Calculated properties

## B5N4P in I-4
LAK results
remark: doubtful: it includes the strain energy of another functional's geometry
heat of formation: -0.73 eV atom⁻¹

## ZrTi2SSe5 in Cm
r²SCAN+rVV10 results
density ρ: 4.957 g cm⁻³
avg. NN distance r_NN: 2.526 Å
cell parameter a: 13.69 Å
cell parameter along the b axis: 3.612 Å
length of lattice vector c: 8.692 Å
β angle of the conventional unit cell: 106.9 deg